| formula | case | theory | nearest-neighbour Gd–Te distance, charge state +1 [Å] | off-centre displacement of the Gd atom at charge +1 [Å] | nearest-neighbour Gd–Zn distance, charge state 0 [Å] | off-centre displacement of the Gd atom at charge 0 [Å] | nearest-neighbour Gd–Zn distance, charge state -1 [Å] | off-centre displacement of the Gd atom at charge -1 [Å] |
|---|---|---|---|---|---|---|---|---|
| zinc telluride | Gd$_{Zn}$ defect | hybrid DFT (HSE06) | 2.92 | 1.99 | 2.87 | 2.31 | 2.83 | 0.29 |